DFT results

Calculations on the Mo(Mg) defect in MgZnO2 in Pmc21 (ordered alloy) with r2SCAN yield a Bader charge on Mo for defect charge state q = +4 of 2.74 e, a Bader charge on Mo for defect charge state q = +3 of 2.46 e and a Bader charge on Mo for defect charge state q = +2 of 2.16 e.
Calculations on the Mo(i) defect in Si2CN4 (silicon carbodiimide nitride) in Aea2 with r2SCAN yield a Bader charge on Mo for defect charge state q = +3 of 1.74 e, a Bader charge on Mo for defect charge state q = +2 of 1.68 e, a Bader charge on Mo for defect charge state q = +1 of 1.67 e, a Bader charge on Mo for defect charge state q = 0 of 1.69 e, a Bader charge on Mo for defect charge state q = -1 of 1.52 e and a Bader charge on Mo for defect charge state q = -2 of 1.45 e.